First-principles data

compound  space group  functional  remark  E_mix (ref. KNS3 and AgNS3, both R3m) [meV atom⁻¹]
Ag1 K1 N2 S6  R3m, No. 160  DFT-PBEsol  doubtful: the cell and its end members may not have kept one structure  19.99